Simulation summary

compound  space group  functional  remark  lead of parallel spins over the best other order [meV per magnetic atom]
BaFeO3  R3m  r2SCAN+U  -  -63
VFeAs2 (vanadium iron arsenide)  Pmn21  DFT (r2SCAN)  -  20
intermetallic ReRh2Pt  P4mm  DFT (r2SCAN)  the magnetic order is undecided  0.0
LuThSb  I4/mmm  r2SCAN+rVV10  the magnetic order is undecided  -1
LiCrGeO4  Pmc21  r2SCAN+U  -  -34
UGaSi (uranium gallium silicide)  Imma  DFT (r2SCAN)  -  -18
intermetallic CoNi2Cu2  R-3m  DFT (r2SCAN)  the magnetic order is undecided  -2